Calculated properties

formula & space group & theory & shear modulus [GPa] & Young's modulus [GPa] & Poisson ratio & density [g/cm³] & hydrostatic bulk modulus [GPa] & universal anisotropy index \\
\hline
tetragonal Ba1 O8 Ta5 & P4/m & r2SCAN meta-GGA & 97.9 & 252 & 0.29 & 10.8 & 196 & 1.1 \\
monoclinic C14H42CdN4O16 & C2 & r2SCAN+rVV10 & 8.8 & 23.1 & 0.30 & 1.73 & 18.3 & 1.3 \\